Computed values

RPBE//r²SCAN+rVV10 run on (111) face of β-PbF₂, reaction Pb* + 2 F* + 2 Sn(acac)2(g) → Pb vacancy + Pb(acac)2(g) + 2 SnF(acac)(g) at a top Pb atom (originally bonded to 7 F), simulation cell with a 1.35 nm² cross-section parallel to the surface (remark: r2SCAN+rVV10 missed its lab check on which materials etch; may include a rearrangement of the surface; the vacancy's form may be peculiar to r2SCAN+rVV10) finished: net reaction energy per atom removed = 2.09 eV
DFT-LDA run on P21/c monoclinic phase of ZrO₂ with Sr dopants on 6.25% of cation sites and W co-dopants on 6.25%, stress-free, Zr₂₈Sr₂W₂O₆₄ SQS supercell, one configuration finished: direction-averaged clamped-strain static permittivity = 21.0, lowest eigenvalue of the clamped static dielectric tensor = 17.0, ε2^S (static, ε1^S ≤ ε2^S ≤ ε3^S, principal values) = 22.1, largest eigenvalue of the static dielectric tensor at fixed strain = 23.8
r²SCAN on r²SCAN+rVV10 geometries run on bare cubic TaN(100), distorted, Sn atom (in C6H18N3Sn; bonded to 3 N, and to Ta of the surface) of reacted Sn(NMe2)4 (split into C6H18N3Sn (on Ta) and C2H6N (on Ta)), coverage 0.65 per nm² (remark: the thin slab distorts; the surface is metastable, as it has a lower form; other products may be lower) finished: ground-state QTAIM charge of Sn = 1.22 e, q_Bader(Sn) with the core hole (hole charge included) = 1.31 e, change in adsorbate Bader electron population from the ground state to the core-hole state (overestimates electron transfer) = 0.77
harmonic transition-state theory on RPBE//rev-vdW-DF2 run on SiH₃Cl* dissociation into SiH₃* and Cl* on Si-terminated Mo₃Si(110) with 7.4 preadsorbed Br atoms per nm², 1.35 nm² of surface per periodic cell (remark: the layer rearranges into a higher form than its reference, and a lower one may exist) finished: common logarithm of the reaction probability per surface collision from the gas phase at 300 °C, layer blocking not included = -25.8
r²SCAN + transition-state theory with a kT/h prefactor run on Ge dangling bond backed by two Si and one Ge near the interface of SiO₂ on relaxed Si₀.₅Ge₀.₅(001), 0.5 Å into the Si0.5Ge0.5 from interface 2, total charge 0, reaction: Ge• + H2O → Ge-OH + H (remark: one path at one site in one model; the released atom ends up bonded, not free; not checked against measurements) finished: order of magnitude, log10(k/s⁻¹), of the forward rate with zero-point vibrational energy correction at 125 °C = 0.6, order of magnitude, log10(k/s⁻¹), of the forward rate with zero-point vibrational energy correction at 400 °C = 5.8, decadic logarithm of the ZPVE-corrected rate constant of the reverse reaction in s⁻¹ at 125 °C = 3.1, decadic logarithm of the ZPVE-corrected rate constant of the reverse reaction in s⁻¹ at 400 °C = 7.4
harmonic transition-state theory on rev-vdW-DF2 run on the reaction SiH(CH3)3* → SiH(CH3)2* + CH3* on Ir(111) precovered with 7.8 Cl per nm², 1.03 nm² cell (remark: this method missed its lab check on clean surfaces' barriers; the saddle has no imaginary mode on a rigid slab; the layer rearranges into a higher form than its reference, and a lower one may exist; the search may have missed a lower arrangement of the layer; the saddle is mainly another motion than the bond's breaking; may be too fast, as any rise to the separated fragments isn't counted) finished: base-10 logarithm of the forward reaction rate constant in s⁻¹ at 200 °C = -17.3, base-10 logarithm of the forward reaction rate constant in s⁻¹ at 300 °C = -12.5, base-10 logarithm of the forward reaction rate constant in s⁻¹ at 400 °C = -9.1, common logarithm of the reaction probability per surface collision from the gas phase at 300 °C, layer blocking not included = -25.6
HSE06 on r²SCAN geometries run on amorphous In-Ga-Zn-O (In:Ga:Zn = 1:2:1), Ga atom (bonded to 4 O; to 5 O without the defect; 3.45 Å from the defect) at interstitial H (charge -1; as a hydroxyl; nearest metals Zn at 2.3 Å, Zn at 2.4 Å, Ga at 2.6 Å, Zn at 2.8 Å and Ga at 3.1 Å) (remark: such values missed their lab check; a learned potential made the glass; metals trap two of the electrons, and in HSE06 such forms are almost never as stable as charge +1) finished: nuclear quadrupole coupling constant C_Q of ⁷¹Ga = 9.0 MHz
HSE06 ΔSCF on r²SCAN+rVV10 geometries run on Si0.5Ge0.5(100)-(2×1), with one Cl on each dimer atom, C atom (in CH3AlCl; bonded to 3 H and Al) of reacted AlMe2Cl (split into CH3AlCl2 (with Cl from the slab, on Cl) and CH3 (on Si)), coverage 0.82 per nm² (remark: not checked against measurements; one random arrangement of the alloy; other products may be lower) finished: C 1s core-level shift with respect to C bound to 3 H and Al in gaseous dimethylaluminum chloride = -1.24 eV
HSE06 on r²SCAN geometries run on non-crystalline In-Ga oxide of metal composition In:Ga = 1:5, O atom (bonded to 3 Ga; 3.08 Å from the defect) at an O vacancy (charge 0; the missing O was bonded to 3 Ga; nearest metals Ga at 1.4 Å, Ga at 1.8 Å, Ga at 2.2 Å, Ga at 3.4 Å and Ga at 3.4 Å) (remark: such values missed their lab check; a learned potential made the glass) finished: ¹⁷O C_Q = 6.52 MHz
r²SCAN+rVV10 run on pristine (0001) facet of h-La₂O₃, reaction La* + NbCl5(g) → [1 Nb in La's place, with 2 Cl adsorbed]* + LaCl3(g) at a top La atom (originally bonded to 6 O), simulation cell with a 1.20 nm² cross-section parallel to the surface (remark: not checked against measurements) finished: energy change of the conversion reaction = -3.26 eV
r²SCAN with HSE06 band edges run on wurtzite ZnO, substitutional ruthenium on the zinc site (remark: such peaks were too low in GaN) finished: PL peak position for radiative hole capture by the +1 charge state = 0.96 eV
ωB97M-V/C-PCM//B3LYP-D4 run on aqueous etch step in which H2O, aided by the F⁻ ion, breaks the Si-O bond of the SiO₂ model cluster SiF₃-OSiH₃, associative alternative to the lowest reaction path identified, at 1 M etchant with 3 more explicit waters (remark: this method missed its lab check; rough, as a constrained structure stands in for a saddle) finished: Δ‡G at 25 °C (greatest increase from the reactants or any preceding local minimum) = 43.1 kJ/mol